When the (001) orthorhombic Zn3Y surface (space group Pnma, #62) (film 5.0 angstroms in thickness) is calculated with HSE06, the WF is 3.2 eV.

We ran HSE06 on the (110) cubic AlNiRh2 surface (space group Fm-3m, #225) (film 10.4 angstroms in thickness) (remark: doubtful: it includes the strain energy of another functional's geometry) and found that its surface energy per unit area is 1.8 J/m².

We ran HSE06 on the (001) surface of Pt3Cu4 (space group C2/m) (12.2 Å film) (remark: doubtful: it includes the strain energy of another functional's geometry) and found that its surface energy per unit area is 1.8 J/m².

When the (10-10) trigonal Sr2RaS3 surface (space group P-3m1, #164) (film 11.3 angstroms in thickness) is calculated with PBEsol, the surface energy per unit area is 1.1 J/m².

We ran r2SCAN+SOC on a Li substitutional on Ga (Li_Ga) (10-fold site) in tetragonal Ga6Zn2Ba (space group P4/mmm, #123) (1 of 24 replaced) (remark: doubtful: it includes the strain energy of another functional's geometry) and found that its substitution energy is -0.9 eV.

When hexagonal Ga2Ni3Sc (space group P63/mmc, #194) is calculated with r2SCAN, the a-axis length is 4.048 angstrom, the c lattice constant is 11.33 angstrom, the mass per unit volume is 7.447 g/cc, the mean nearest-neighbour distance is 2.465 angstrom and the minimum distance between any two atoms is 2.388 angstrom.

When the (110) tetragonal CuPt4 surface (space group I4/m, #87) (film 12.9 angstroms in thickness) is calculated with r2SCAN+rVV10, the calculated Eg is 0.0 eV.

We ran HSE06 on a neutral missing Y atom (V_Y) in hexagonal Zn3Ni2Y (space group P6/mmm, #191) (36-site supercell, all Δμ = 0 relative to the elemental phases) (remark: doubtful: it includes the strain energy of another functional's geometry) and found that its defect formation enthalpy ΔHf is 4.1 eV.

When tetragonal CeTeCl (space group P4/nmm, #129) is calculated with HSE06, the maximum local spin moment is 0.986 μ_B.

We ran LDA on the (10-10) rhombohedral Au3Sc4Ge surface (space group R-3m, #166) (film 4.1 angstroms in thickness) (remark: doubtful: it includes the strain energy of another functional's geometry) and found that its surface energy per unit area is 1.7 J/m².

We ran PBEsol on neutral interstitial F (F_i) in triclinic ZnAg2BaF8 (space group P-1, #2) (36-site supercell, all Δμ = 0 relative to the elemental phases) and found that its defect formation enthalpy ΔHf is -1.3 eV.

We ran PBEsol on a thin (100)-oriented layer of In3Ru (~7 Å thick, outermost In replaced by Ga) and found that its WF is 4.2 eV.

When the (001) monoclinic MgBa2O3 surface (space group C2/c, #15) (film 18.7 angstroms in thickness) is calculated with r2SCAN, the conduction band minimum below the vacuum level is 1.1 eV.

When an As substitutional on N (As_N) in cubic HfNH (space group F-43m, #216) (x_As = 7.69%) is calculated with PBEsol, the calculated maximum bandgap in the neighbourhood of the Fermi energy is 1.359 eV and the calculated energy separation between the highest filled and lowest empty states is 1.359 eV.

We ran PBEsol on a thin (10-11)-oriented layer of ZrGe2O6 (thickness: approx. 12 Å, indexing: ordered cell, substitution: Se for outermost O) and found that its IP is 6.1 eV.

We ran r2SCAN on Mg substituting for In (4-fold site) in In2CuAu3Sn3 (space group P3m1) (1 in 8) (remark: doubtful) and found that its substitution energy is -0.7 eV.

When tetragonal TaNb2TiC4 (space group P4/mmm, #123) is calculated with GAM, the electronic DOS in a window of about ±0.4 eV centered on the Fermi energy is 0.346 states/eV per atom.

We ran r2SCAN+rVV10 on Se substituting for O (site 1 of 2) in BaRh4O8 (space group R-3m) (1 in 16) and found that its substitution energy is 1.1 eV.

When the (100) surface of AgCuHgSiS4 (space group I-4) (11.0 Å film) is calculated with r2SCAN, the surface energy per unit area is 0.7 J/m².

We ran r2SCAN on orthorhombic Sn2Ir2Ca (space group Cmme, #67) and found that its a-axis length is 6.225 angstrom, its lattice parameter b is 6.234 angstrom and its c lattice constant is 11.04 angstrom.

When a neutral Sc vacancy (site 2 of 2) in Sc2In3AlN6 (space group Pmm2) (48-atom cell) is calculated with r2SCAN, the mean outward relaxation of the nearest neighbours around the defect is 0.112 angstrom and the largest atomic shift in the host crystal is 0.161 angstrom.

We ran BEEF-vdW on the (100) tetragonal Au3Ni4 surface (space group I4/mmm, #139) (film 5.5 angstroms in thickness) and found that its electronic DOS in a window of about ±0.2 eV centered on the Fermi energy is 1.554 states/eV per atom, its spin polarization near EF is -75.47 % and its maximum local spin moment is 0.679 μ_B.

When the (100) tetragonal Zn3Be2SSe4 surface (space group I-4m2, #119) (film 3.8 angstroms in thickness) is calculated with HSE06, the mean nearest-neighbour distance is 2.225 angstrom, the film thickness measured between the outermost atomic centers is 5.439 angstrom and the minimum distance between any two atoms is 1.982 angstrom.

We ran LAK on orthorhombic Al2PdCaSi (space group Fmm2, #42) and found that its cell volume per atom is 19 Å³ per atom.

We ran r2SCAN on YAlNb2O8 (space group C2) and found that its average distance from Y to its 8 nearest neighbors is 2.324 angstrom and its average distance from Al to its 8 nearest neighbors is 2.273 angstrom.

We ran HSE06 on Br substituting for Se in Cu2HfS2Se (space group P-1) (1 in 4) (remark: doubtful: it includes the strain energy of another functional's geometry) and found that its substitution energy is 1.4 eV.

We ran LDA on rhombohedral Bi2Se2Te (space group R3m, #160) and found that its me* is 0.15 mₑ.

When Sn2SiS4 (space group Cm) is calculated with mBJ (remark: doubtful: the cells may differ in a second way, such as a distortion that only some of them made, so their differences needn't come from the stated change), the me* is 1.03 mₑ.

We ran WC on a neutral C interstitial defect (C_i) in tetragonal Ru3TaSi2 (space group P4/mmm, #123) (cell size N_atoms = 24) and found that its electronic DOS in a window of about ±0.4 eV centered on the Fermi energy is 0.373 states/eV per atom.

When Au2SnBi (space group P-6m2) is calculated with BLYP, the electronic DOS in a window of about ±0.2 eV centered on the Fermi energy is 0.457 states/eV per atom.

We ran LDA on the (110) orthorhombic TaRb3Se2Po2 surface (space group Fmm2, #42) (film 21.2 angstroms in thickness) (remark: doubtful: the cell isn't fully relaxed) and found that its surface energy per unit area is 0.3 J/m².

We ran mTASK on the (110) tetragonal RuWTaTi surface (space group P4mm, #99) (film 4.4 angstroms in thickness) and found that its calculated Eg is 0.0 eV.